- MgNa<sub>2</sub>Se<sub>4</sub>Sn (I-4, No. 82), at 1 GPa: HISS calculated VBM–CBM gap 3.05 eV
- Mg2Cd2STe2Se (Amm2, No. 38): Hartree-Fock+SOC calculated VBM–CBM gap 7.18 eV
- Al<sub>3</sub>As<sub>4</sub>Ga<sub>3</sub>P<sub>2</sub> (P3m1, No. 156): HSE06 calculated VBM–CBM gap 1.80 eV
- Nb<sub>2</sub>W<sub>5</sub> (R-3m, No. 166), +1% biaxial strain in the (0001) plane: HSE12s calculated VBM–CBM gap 0.00 eV
- Co<sub>5</sub>Si (Cmmm, No. 65): HSE06 calculated VBM–CBM gap 0.00 eV
- ordered In<sub>0.75</sub>Ga<sub>0.25</sub> (Pm-3m, No. 221), on the lattice of In3Sn: HSE06 calculated VBM–CBM gap 0.00 eV
- ClPSe (R3m, No. 160): DD-PBE0 calculated VBM–CBM gap 1.21 eV
- InNSc<sub>2</sub>Zr (P4/mmm, No. 123): PBEsol calculated VBM–CBM gap 0.00 eV
- GaNiRhSc (F-43m, No. 216): HSE06 calculated VBM–CBM gap 0.00 eV
- CdMg<sub>2</sub>O<sub>3</sub> (P4<sub>2</sub>/mmc, No. 131): r²SCANh calculated VBM–CBM gap 2.56 eV
- Ag<sub>2</sub>Br<sub>6</sub>GeSn (R3, No. 146), -3% uniaxial strain along [0001]: DD-r²SCANH calculated VBM–CBM gap 4.42 eV
- Al<sub>2</sub>GeN<sub>4</sub>Zn (Pm, No. 6), on the lattice of ZnAl2SnN4: MS1 calculated VBM–CBM gap 1.25 eV